First-principles data

rutile tin dioxide (P4<sub>2</sub>/mnm, tetragonal), complex formed by Zn replacing Sn and N replacing O (Zn<sub>Sn</sub>–N<sub>O</sub>), spin-1/2 center with charge -2 and roughly C_2v symmetry
functional: PBEsol on HSE06 geometries
total spin population on the N atoms: 0.89 electrons
total spin population on the O atoms: 0.12 electrons
total spin population on the Sn atoms: -0.01 electrons
total spin population on the Zn atoms: 0.01 electrons

β-silicon nitride, Nb replacing Si (Nb<sub>Si</sub>), charge state 0, total spin 1/2, point group approx. Cs
functional: HSE06
total spin population on the N atoms: 0.19 electrons
total spin population on the Nb atoms: 0.72 electrons
total spin population on the Si atoms: 0.09 electrons

anatase titanium dioxide, complex formed by Y replacing Ti and N replacing O (Y<sub>Ti</sub>–N<sub>O</sub>), charge state +1, total spin 1/2, point group approx. Cs
functional: r2SCAN on HSE06 geometries
total spin population on the N atoms: 0.67 electrons
total spin population on the O atoms: 0.35 electrons
total spin population on the Ti atoms: -0.03 electrons
total spin population on the Y atoms: 0.00 electrons